{"formula": "ReO3Br", "sg": "Cm", "case": "compare: mixture", "xc": "LDA against the same mixture", "formation energy with respect to competing phases (LDA) [meV atom⁻¹]": 215}
{"formula": "K2LaBiSe4", "sg": "P2/m", "xc": "HSE06+D3", "computed band gap [eV]": 2.48}
{"formula": "Ti2CrO6", "sg": "P42/mnm", "xc": "r²SCAN+U", "net magnetization [μB per atom]": 0.22}
{"formula": "CaMnGe2O6", "sg": "C2/c", "xc": "r²SCAN+U", "formation energy from the elements [eV atom⁻¹]": -2.33}